{"compound": "Ru2BaO8", "space_group": "C2/m", "method": "r2SCAN meta-GGA", "calculated whole band gap of the insulating spin [eV]": 2.69}
{"compound": "CmTa2O7", "space_group": "C2/m", "method": "r2SCAN meta-GGA", "calculated whole band gap of the insulating spin [eV]": 3.32}
{"compound": "Mn13Cu11O32", "space_group": "C2/m", "method": "r²SCAN+U", "calculated whole band gap of the insulating spin [eV]": 1.98}
{"compound": "InAgNaBr6", "space_group": "P312", "method": "r²SCAN+rVV10", "calculated whole band gap of the insulating spin [eV]": 2.44}
{"compound": "CrMn2ZnO6", "space_group": "P1", "method": "r²SCAN+U", "calculated whole band gap of the insulating spin [eV]": 3.65}
{"compound": "vanadium disulfide (VS2)", "space_group": "I-4m2", "method": "r2SCAN meta-GGA", "calculated whole band gap of the insulating spin [eV]": 0.51}
{"compound": "Mn2Eu2BaO7", "space_group": "Cmcm", "method": "r²SCAN+U", "calculated whole band gap of the insulating spin [eV]": 3.43}
{"compound": "Pa2TlCl8", "space_group": "P-1", "method": "r²SCAN+rVV10", "calculated whole band gap of the insulating spin [eV]": 4.54}
{"compound": "La2CuRuO6", "space_group": "C2/m", "method": "r2SCAN meta-GGA", "calculated whole band gap of the insulating spin [eV]": 2.62}
{"compound": "double perovskite OsCaBa2O6", "method": "r2SCAN meta-GGA", "calculated whole band gap of the insulating spin [eV]": 1.93}
{"compound": "RaAgAmS3", "space_group": "C2/m", "method": "r²SCAN+rVV10", "calculated whole band gap of the insulating spin [eV]": 1.71}
{"compound": "Ga3Ba6O", "space_group": "P21", "method": "r2SCAN meta-GGA", "calculated whole band gap of the insulating spin [eV]": 0.22}
{"compound": "Cu2ZnMnS4", "space_group": "I-42m", "method": "r2SCAN meta-GGA", "calculated whole band gap of the insulating spin [eV]": 2.18}
{"compound": "CrMnCoSi", "space_group": "F-43m", "method": "r2SCAN meta-GGA", "calculated whole band gap of the insulating spin [eV]": 1.14}
{"compound": "Pu3CeRb3S8", "space_group": "R-3m", "method": "r²SCAN+rVV10", "calculated whole band gap of the insulating spin [eV]": 2.97}
{"compound": "Na5PbO5", "space_group": "C2/m", "method": "r2SCAN meta-GGA", "calculated whole band gap of the insulating spin [eV]": 2.03}
{"compound": "AlPtTi2", "space_group": "F-43m", "method": "r2SCAN meta-GGA", "calculated whole band gap of the insulating spin [eV]": 1.00}
{"compound": "CdPa4O10", "space_group": "I4/m", "method": "r2SCAN meta-GGA", "calculated whole band gap of the insulating spin [eV]": 3.81}
{"compound": "TlCrIrO6", "space_group": "P312", "method": "r2SCAN meta-GGA", "calculated whole band gap of the insulating spin [eV]": 1.57}
{"compound": "Ba2ZnTaO6", "space_group": "Fm-3m", "method": "r2SCAN meta-GGA", "calculated whole band gap of the insulating spin [eV]": 4.91}
{"compound": "Nb3Sr2Ba5O15", "space_group": "I4", "method": "r2SCAN meta-GGA", "calculated whole band gap of the insulating spin [eV]": 4.31}
{"compound": "PuYbLi2F8", "space_group": "I-4", "method": "r2SCAN meta-GGA", "calculated whole band gap of the insulating spin [eV]": 3.51}
{"compound": "RhYBa2O6", "space_group": "Fm-3m", "method": "r2SCAN meta-GGA", "calculated whole band gap of the insulating spin [eV]": 2.95}
{"compound": "Pd2Br5Cl", "space_group": "Amm2", "method": "r²SCAN+rVV10", "calculated whole band gap of the insulating spin [eV]": 1.05}